First-principles data

| Compound | Symmetry | Case | Theory | Remark | Result |
|---|---|---|---|---|---|
| amorphous In-Ga-Zn oxide (In:Ga:Zn = 1:3:6) | - | Zn atom (bonded to 3 O; to 4 O without the defect; 2.37 Å from the defect) at an O vacancy (charge +2; the missing O was bonded to 1 Ga and 3 Zn; nearest metals Ga at 2.1 Å, Zn at 2.4 Å, Zn at 2.4 Å, Zn at 2.6 Å and Zn at 2.9 Å) | DFT-r2SCAN | such values missed their lab check; a learned potential made the glass; includes a lasting rearrangement of the glass | ⁶⁷Zn C_Q 56.3 MHz; EFG asymmetry parameter η 0.11 |
| CrB4 | Pnnm | r2SCAN structure, axes c < a < b | DFT-r2SCAN | - | ballistic conductance per unit area across the (001) plane 0.0928 ×10¹⁵ S/m²; ballistic conductance per unit area across the (100) plane 0.206 ×10¹⁵ S/m²; ballistic conductance per unit area across the (010) plane 0.170 ×10¹⁵ S/m²; ballistic conductance per unit area across the (110) plane 0.193 ×10¹⁵ S/m²; ballistic conductance per unit area across the (101) plane 0.134 ×10¹⁵ S/m²; ballistic conductance per unit area across the (011) plane 0.118 ×10¹⁵ S/m² |